Simulation summary

* (100) Ta₈Pd surface in I4/mmm, no. 139, 9.6 Å film: PBEsol E_surf 3.36 J/m2
* (10-11) V₅Co₈ surface in R-3m, no. 166, 3.9 Å film: MEAM (force field) E_surf 2.16 J/m2
* (001) Fe₂Ir surface in Cmcm, no. 63, 10.1 Å film: HSE06 (remark: not the ground state; doubtful: it includes the strain energy of another functional's geometry) E_surf 1.09 J/m2
* (001) Pd₈Zn₂As surface in Immm, no. 71, 13.2 Å film: r2SCAN E_surf 1.42 J/m2
* YScAgCu in F-43m, (110) surface, 7.2 Å film: SevenNet-l3i5 (machine-learned potential) E_surf 0.79 J/m2
* Zr4IrGa in I422, (100) surface, 16.5 Å film: r²SCAN-L (remark: doubtful: it includes the strain energy of another functional's geometry) E_surf 1.92 J/m2
* (110) TiV₄Pt₅ surface in P4/mmm, no. 123, 7.6 Å film: PBEsol E_surf 2.90 J/m2
* Ba3Ga2 in C2/c, (110) surface, 6.1 Å film: PET-OMat-S (machine-learned potential) E_surf 0.18 J/m2
* (100) WAl surface in P4/nmm, no. 129, 13.0 Å film: rev-vdW-DF2 (remark: doubtful: it includes the strain energy of another functional's geometry) E_surf 2.90 J/m2
* Pb3Sn2SeTe4 in I4/mmm, (110) surface, 9.5 Å film: optB88-vdW E_surf 0.35 J/m2
* (110) Sc₃NiZn₂ surface in P4/mmm, no. 123, 9.1 Å film: SevenNet-l3i5 (machine-learned potential) E_surf 0.85 J/m2
* (10-10) NbMo₆ surface in R-3, no. 148, 3.4 Å film: HSE06 (remark: doubtful: it includes the strain energy of another functional's geometry) E_surf 3.30 J/m2
* (110) ordered Mg₀.₂Zn₀.₈Rh surface in P4/mmm, no. 123, 6.4 Å film: HSE06 (remark: doubtful: it includes the strain energy of another functional's geometry) E_surf 1.82 J/m2
* (010) RuInO₄ surface in P2/c, no. 13, 11.4 Å film: HSE06 (remark: not the ground state) E_surf 0.86 J/m2
* Pd2CuIn4 in R-3m, (10-11) surface, 10.9 Å film: r²SCAN+SOC (remark: doubtful: it includes the strain energy of another functional's geometry) E_surf 0.75 J/m2
* (100) TaNi₇As₂ surface in I4/mmm, no. 139, 7.3 Å film: r2SCAN E_surf 1.79 J/m2
* (110) CsCl-type BeCu surface, 3.8 Å film: LDA (remark: doubtful: it includes the strain energy of another functional's geometry) E_surf 2.13 J/m2
* (101) Ti₄CoBi₂ surface in I4/mcm, no. 140, 6.5 Å film: PBEsol E_surf 1.71 J/m2
* (110) Nb₄CrN₅ surface in I4/m, no. 87, 9.7 Å film: r²SCAN+rVV10 (remark: doubtful: it includes the strain energy of another functional's geometry) E_surf 2.43 J/m2
* (110) AuAgSb surface in F-43m, no. 216, 9.1 Å film: HSEsol (remark: doubtful: it includes the strain energy of another functional's geometry) E_surf 0.60 J/m2
* TlAt (thallium astatide) in Fm-3m, no. 225, (001)-oriented surface, 3.5 Å film: HISS (remark: doubtful: it includes the strain energy of another functional's geometry) E_surf 0.11 J/m2
* (110) NbPt₂ surface in I4/mmm, no. 139, 4.8 Å film: r2SCAN E_surf 1.79 J/m2
* (010) V₃Cu surface in Cmmm, no. 65, 7.8 Å film: vdW-DF-C09 (remark: doubtful: it includes the strain energy of another functional's geometry) E_surf 2.83 J/m2
* (100) HfV₂P surface in Cmcm, no. 63, 8.3 Å film: HSE06 (remark: doubtful: it includes the strain energy of another functional's geometry) E_surf 2.82 J/m2
* (110) Pb₃Se₂Te surface in P2/m, no. 10, 7.6 Å film: r2SCAN E_surf 0.35 J/m2
* powellite (calcium molybdate), (001)-oriented surface, 8.5 Å film: rev-vdW-DF2 (remark: doubtful: it includes the strain energy of another functional's geometry) E_surf 0.61 J/m2
* SrMgPt2Sn in I-4m2, (100) surface, 6.5 Å film: r²SCAN+D3(BJ)+SOC E_surf 1.27 J/m2
* LiFeCl4 in I-4, (100) surface, 5.6 Å film: r2SCAN E_surf 0.11 J/m2
* (100) In₂TeS₄ surface in I4/m, no. 87, 14.5 Å film: r2SCAN E_surf 0.24 J/m2
* (110) BSi₂P surface in I-42d, no. 122, 15.8 Å film: r2SCAN E_surf 1.90 J/m2
* SrMg3La2 in P4/mmm, (110) surface, 11.3 Å film: PET-OMat-S (machine-learned potential) E_surf 0.57 J/m2
* (110) SrCaAg surface in C2/m, no. 12, 8.1 Å film: HISS (remark: doubtful: it includes the strain energy of another functional's geometry) E_surf 0.56 J/m2